{"compound": "sapphire (Al2O3)", "system": "Cl-Hf pair (Cl_O–Hf_Al), charge +1, spin 1/2, about C1 symmetry, nucleus: Al with 6 O at 1.84 to 2.00 Å, 3.48 Å from the atom with the most spin", "method": "PBEsol on HSE06 geometries", "²⁷Al quadrupolar coupling constant [MHz]": -4.51, "Voronoi atomic spin population ρ [electrons]": 0.006}
{"compound": "wurtzite AlN", "system": "Sc-vacancy pair (Sc_Al–V_N), charge 0, spin 1/2, about Cs symmetry, nucleus: Al with 3 N at 1.88 to 1.90 Å, 2.93 Å from the atom with the most spin", "method": "r2SCAN on HSE06 geometries", "²⁷Al quadrupolar coupling constant [MHz]": 9.89, "Voronoi atomic spin population ρ [electrons]": 0.038}